Calculated properties

* orthorhombic CoTaTe$_5$ in Cmcm, orthorhombic: G0W0@r2SCAN τ$_e$ at 2 eV (G₀W₀) 7.0 fs, electron λ$_{inel}$ (2 eV, G₀W₀) 1.8 nm, electron λ$_{inel}$ (5 eV, G₀W₀) 1.2 nm, G0W0 hole lifetime at 2 eV 3.5 fs, inelastic scattering length of holes at 2 eV in the G0W0 approximation 0.9 nm
* rhombohedral Li$_2$Pd$_2$Ge in R$\bar{3}$m, rhombohedral: G0W0@r2SCAN τ$_e$ at 2 eV (G₀W₀) 6.3 fs, electron λ$_{inel}$ (2 eV, G₀W₀) 6.5 nm, electron λ$_{inel}$ (5 eV, G₀W₀) 1.5 nm, G0W0 hole lifetime at 2 eV 9.8 fs, inelastic scattering length of holes at 2 eV in the G0W0 approximation 2.5 nm
* tetragonal Pd$_4$Ge in P$\bar{4}$2$_1$c, tetragonal, start: r²SCAN: G0W0@r2SCAN τ$_e$ at 2 eV (G₀W₀) 7.3 fs, electron λ$_{inel}$ (2 eV, G₀W₀) 3.5 nm, G0W0 hole lifetime at 2 eV 3.0 fs, inelastic scattering length of holes at 2 eV in the G0W0 approximation 0.4 nm, electron λ$_{inel}$ (5 eV, G₀W₀) 1.4 nm
* tetragonal Ni$_2$Se in P4/nmm, tetragonal: G0W0@r2SCAN τ$_e$ at 2 eV (G₀W₀) 6.8 fs, electron λ$_{inel}$ (2 eV, G₀W₀) 4.4 nm, electron λ$_{inel}$ (5 eV, G₀W₀) 1.3 nm, G0W0 hole lifetime at 2 eV 1.2 fs, inelastic scattering length of holes at 2 eV in the G0W0 approximation 0.1 nm
* cubic Zr$_3$In in Pm$\bar{3}$m, cubic: G0W0@r2SCAN τ$_e$ at 2 eV (G₀W₀) 3.9 fs, electron λ$_{inel}$ (2 eV, G₀W₀) 1.94 nm, electron λ$_{inel}$ (5 eV, G₀W₀) 0.5 nm, G0W0 hole lifetime at 2 eV 3.4 fs, inelastic scattering length of holes at 2 eV in the G0W0 approximation 0.9 nm
* tetragonal TiV$_2$C in P4/nmm, tetragonal, start: r²SCAN: G0W0@r2SCAN τ$_e$ at 2 eV (G₀W₀) 5.7 fs, electron λ$_{inel}$ (2 eV, G₀W₀) 1.3 nm, G0W0 hole lifetime at 2 eV 3.6 fs, inelastic scattering length of holes at 2 eV in the G0W0 approximation 0.9 nm, electron λ$_{inel}$ (5 eV, G₀W₀) 0.4 nm
* monoclinic Sr$_5$Rh$_2$ in C2/c, monoclinic: G0W0@r2SCAN τ$_e$ at 2 eV (G₀W₀) 4.1 fs, electron λ$_{inel}$ (2 eV, G₀W₀) 0.7 nm, electron λ$_{inel}$ (5 eV, G₀W₀) 0.3 nm, G0W0 hole lifetime at 2 eV 3.3 fs, inelastic scattering length of holes at 2 eV in the G0W0 approximation 0.4 nm
* monoclinic Sc$_2$NiGe in P2$_1$/m, monoclinic: G0W0@r2SCAN τ$_e$ at 2 eV (G₀W₀) 5.27 fs, electron λ$_{inel}$ (2 eV, G₀W₀) 1.3 nm, electron λ$_{inel}$ (5 eV, G₀W₀) 0.3 nm, G0W0 hole lifetime at 2 eV 6.2 fs, inelastic scattering length of holes at 2 eV in the G0W0 approximation 0.6 nm
* BaCu in Cmcm, start: r²SCAN: G0W0@r2SCAN τ$_e$ at 2 eV (G₀W₀) 2.44 fs, electron λ$_{inel}$ (2 eV, G₀W₀) 1.0 nm, G0W0 hole lifetime at 2 eV 9.9 fs, inelastic scattering length of holes at 2 eV in the G0W0 approximation 1.9 nm, electron λ$_{inel}$ (5 eV, G₀W₀) 0.5 nm
* orthorhombic ScTi$_2$N$_2$ in Immm, orthorhombic: G0W0@r2SCAN τ$_e$ at 2 eV (G₀W₀) 4.7 fs, electron λ$_{inel}$ (2 eV, G₀W₀) 1.2 nm, electron λ$_{inel}$ (5 eV, G₀W₀) 0.3 nm, G0W0 hole lifetime at 2 eV 2.4 fs, inelastic scattering length of holes at 2 eV in the G0W0 approximation 0.6 nm
* tetragonal YPt$_3$Ge in P4mm, tetragonal: G0W0@r2SCAN τ$_e$ at 2 eV (G₀W₀) 10.1 fs, electron λ$_{inel}$ (2 eV, G₀W₀) 4.4 nm, electron λ$_{inel}$ (5 eV, G₀W₀) 1.2 nm, G0W0 hole lifetime at 2 eV 14.7 fs, inelastic scattering length of holes at 2 eV in the G0W0 approximation 3.6 nm
* hexagonal barium titanium selenide in P6$_3$/mmc, hexagonal: G0W0@r2SCAN τ$_e$ at 2 eV (G₀W₀) 3.6 fs, electron λ$_{inel}$ (2 eV, G₀W₀) 0.9 nm, electron λ$_{inel}$ (5 eV, G₀W₀) 1.4 nm, G0W0 hole lifetime at 2 eV 2.7 fs, inelastic scattering length of holes at 2 eV in the G0W0 approximation 0.9 nm